DFT results

1. gas-phase reaction Ti(MeCp)(OiPr)3 → Ti(MeCp)(OH)(OiPr)2 + propene: ωB97M(2)//PBE0-D3(BJ) (remark: not checked against measurements) reaction enthalpy at 298 K 78.1 kJ/mol
2. vapor-phase conversion of SiH2Cl2 and Al(CH3)3 into SiHCl2CH3 and AlH(CH3)2 by exchange of ligands: ωB97M-V//ωB97X-D3(BJ) (remark: not checked against measurements) reaction enthalpy at 298 K -16.0 kJ/mol, Gibbs energy of reaction at 100 °C and 1 bar -18.7 kJ/mol, Gibbs energy of reaction at 200 °C and 1 bar -19.8 kJ/mol, Gibbs energy of reaction at 300 °C and 1 bar -21.0 kJ/mol, Gibbs energy of reaction at 400 °C and 1 bar -22.3 kJ/mol
3. gas-phase reaction Lu(NEt2)3 → Lu(NHEt)(NEt2)2 + C2H4: r²SCAN-D4//PBE0-D3(BJ) (remark: not checked against measurements) reaction enthalpy at 298 K 89.8 kJ/mol
4. reaction of InF3 with SiH4 to form In(SiH3)F2 and HF in the gas phase: PBE0-D3(BJ)//ωB97X-D3(BJ) (remark: not checked against measurements) reaction enthalpy at 298 K -33.4 kJ/mol
5. gas-phase proton-transfer reaction TaF5 + HCOOH → Ta(HCOO)F4 + HF: CCSD(T)//ωB97X-D3(BJ) (remark: the same calculation in ωB97M-V missed its lab check on transition metals' reaction enthalpies) reaction enthalpy at 298 K -11.8 kJ/mol
6. vapor-phase conversion of RuOF4 and Si2H6 into RuH(O)F3 and SiH3SiH2F by exchange of ligands: PW6B95-D3(BJ)//ωB97X-D3(BJ) (remark: not checked against measurements; a species has a lower, rearranged form) reaction enthalpy at 298 K -151.0 kJ/mol
7. gas-phase ligand exchange via proton transfer Zn(C2H5)2 + (CH3)2NNH2 → Zn(CH3N(CH3)NH)(C2H5) + C2H6: CCSD(T)//ωB97X-D3(BJ) reaction enthalpy at 298 K -52.3 kJ/mol
8. gas-phase reaction Ir(MeCp)(C2H4)2 + H2 → IrH(C2H4)2 + MeCpH: ωB97M(2)//PBE0-D3(BJ) (remark: not checked against measurements) reaction enthalpy at 298 K 225.0 kJ/mol
9. vapor-phase conversion of IrH(CO)4 and AlCl3 into IrCl(CO)4 and AlHCl2 by exchange of ligands: PBE0-D3(BJ)//ωB97X-D3(BJ) (remark: not checked against measurements) reaction enthalpy at 298 K 152.6 kJ/mol
10. gas-phase reaction NbCl5 + HF → NbFCl4 + HCl: CCSD(T)//PBE0-D3(BJ) (remark: not checked against measurements) reaction enthalpy at 298 K -21.3 kJ/mol
11. gas-phase reaction IrBr3 + NH3 → IrBr2(NH2) + HBr: ωB97M-V//PBE0-D3(BJ) (remark: not checked against measurements; unsure, as CCSD(T) disagrees; a ground state's spin is unsure) reaction enthalpy at 298 K 16.4 kJ/mol, Gibbs energy of reaction at 298 K and 1 bar 22 kJ/mol, Gibbs energy of reaction at 500 K and 1 bar 24 kJ/mol, Gibbs energy of reaction at 700 K and 1 bar 25 kJ/mol
12. gas-phase reaction GeCl4 + H2O → GeCl3(OH) + HCl: ωB97M-V//PBE0-D3(BJ) (remark: not checked against measurements) reaction enthalpy at 298 K 24.7 kJ/mol, Gibbs energy of reaction at 298 K and 1 bar 19 kJ/mol, Gibbs energy of reaction at 500 K and 1 bar 14 kJ/mol, Gibbs energy of reaction at 700 K and 1 bar 10 kJ/mol
13. gas-phase reaction CH3CH2SH + Si(OCH3)(OSiH3)3 → CH3OH + Si(OSiH3)3(SCH2CH3), second reactant: a molecular model of a methoxy group; surface modeled: silica: PW6B95-D3(BJ)//ωB97X-D3(BJ) (remark: not checked against measurements) reaction enthalpy at 298 K 53.4 kJ/mol
14. gas-phase abstraction WH2Cp2 + CH3 → WHCp2 + CH4: PW6B95-D3(BJ)//ωB97X-D3(BJ) (remark: the same calculation in ωB97M-V missed its lab check on transition metals' reaction enthalpies; strong spin-orbit coupling is left out) reaction enthalpy at 298 K -134.0 kJ/mol
15. the gas-phase reaction HfEtCl3 → HfHCl3 + C2H4: ωB97M-V//PBE0-D3(BJ) in PySCF (remark: not checked against measurements) reaction enthalpy at 298 K 136.1 kJ/mol
16. vapor-phase conversion of BCl3 and AlH3 into BHCl2 and AlH2Cl by exchange of ligands: r²SCAN-D4//ωB97X-D3(BJ) (remark: not checked against measurements) reaction enthalpy at 298 K -89.9 kJ/mol
17. gas-phase reaction Zr(CH3O)(MeCp)2(CH3) → Zr(HCHO)(MeCp)2 + CH4: r²SCAN+rVV10//PBE0-D3(BJ) (remark: not checked against measurements) reaction enthalpy at 298 K 78.9 kJ/mol
18. gas-phase reaction HfI4 + cyclo[OSiH2OSiH2OSiH2OSiH2] → Hf(OSiH2OSiH2OSiH2OSiH2I)I3, second reactant: a molecular model of a siloxane ring of four Si; surface modeled: silica: PBE0-D3(BJ)//ωB97X-D3(BJ) (remark: not checked against measurements; the new group bends back onto the metal, which a surface may not allow; the bond is only partly broken in the product) reaction enthalpy at 298 K -3.5 kJ/mol
19. gas-phase insertion pathway from MoF5 + SiCl2 to Mo(SiCl2F)F4: PW6B95-D3(BJ)//ωB97X-D3(BJ) (remark: the same calculation in ωB97M-V missed its lab check on transition metals' reaction enthalpies) reaction enthalpy at 298 K -199.2 kJ/mol
20. gas-phase reaction AlH2F → AlF + H2: PBE0-D3(BJ) (remark: not checked against measurements) reaction enthalpy at 298 K 63.2 kJ/mol, reaction entropy at 298 K and 1 bar 104 J/(mol K)
21. gas-phase reaction Sc(N(CH3)2)3 → Sc(N(CH3)2)2 + N(CH3)2: ωB97M-V//PBE0-D3(BJ) (remark: not checked against measurements) reaction enthalpy at 298 K 365.5 kJ/mol
22. vapor-phase conversion of MoOCl3 and SiH(CH3)3 into MoH(O)Cl2 and SiCl(CH3)3 by exchange of ligands: ωB97M-V//ωB97X-D3(BJ) (remark: not checked against measurements) reaction enthalpy at 298 K -35.0 kJ/mol, Gibbs energy of reaction at 100 °C and 1 bar -34.5 kJ/mol, Gibbs energy of reaction at 200 °C and 1 bar -34.9 kJ/mol, Gibbs energy of reaction at 300 °C and 1 bar -35.4 kJ/mol, Gibbs energy of reaction at 400 °C and 1 bar -36.1 kJ/mol
23. vapor-phase conversion of NbCl5 and BH3 into NbHCl4 and BH2Cl by exchange of ligands: r²SCAN-D4//ωB97X-D3(BJ) (remark: not checked against measurements) reaction enthalpy at 298 K 10.6 kJ/mol
24. the gas-phase reaction WF5 + NH3 → WF4(NH2) + HF: ωB97M(2)//PBE0-D3(BJ) (remark: not checked against measurements) reaction enthalpy at 298 K -23.5 kJ/mol
25. gas-phase reaction P(OiPr)3 + NH3 → P(NH2)(OiPr)2 + iPrOH: ωB97M(2)//PBE0-D3(BJ) (remark: not checked against measurements) reaction enthalpy at 298 K 44.7 kJ/mol
26. gas-phase reaction P(OEt)3 → PH(OEt)2 + MeCHO: ωB97M(2)//PBE0-D3(BJ) (remark: not checked against measurements) reaction enthalpy at 298 K 135.2 kJ/mol
27. gas-phase oxidative-addition pathway from IrCl(CO)2 + Si2H6 to Ir(SiH3)2Cl(CO)2: ωB97M-V//ωB97X-D3(BJ) (remark: this method missed its lab check on transition metals' reaction enthalpies) reaction enthalpy at 298 K -171.6 kJ/mol, Gibbs energy of reaction at 100 °C and 1 bar -104.5 kJ/mol, Gibbs energy of reaction at 200 °C and 1 bar -85.9 kJ/mol, Gibbs energy of reaction at 300 °C and 1 bar -67.4 kJ/mol, Gibbs energy of reaction at 400 °C and 1 bar -48.9 kJ/mol
28. gas-phase reaction SiF3CH3 → SiF2CH2 + HF: rev-vdW-DF2//PBE0-D3(BJ) (remark: not checked against measurements) reaction enthalpy at 298 K 411.1 kJ/mol
29. reaction of TiF4 with SiHCl3 to form Ti(SiCl3)F3 and HF in the gas phase: r²SCAN-D4//ωB97X-D3(BJ) (remark: not checked against measurements) reaction enthalpy at 298 K 203.6 kJ/mol
30. the gas-phase reaction AsH2(NHMe) → AsH3 + HN=CH2: PBE0-D3(BJ) (remark: not checked against measurements) reaction enthalpy at 298 K 85.1 kJ/mol, reaction entropy at 298 K and 1 bar 146 J/(mol K)
31. the gas-phase reaction WOCl4 + HF → WOFCl3 + HCl: ωB97M(2)//PBE0-D3(BJ) reaction enthalpy at 298 K -19.4 kJ/mol
32. gas-phase reaction Al(C2H5)2(MeCp) → AlH(C2H5)(MeCp) + C2H4: ωB97M(2)//PBE0-D3(BJ) (remark: the same calculation in ωB97M-V missed its lab check) reaction enthalpy at 298 K 113.4 kJ/mol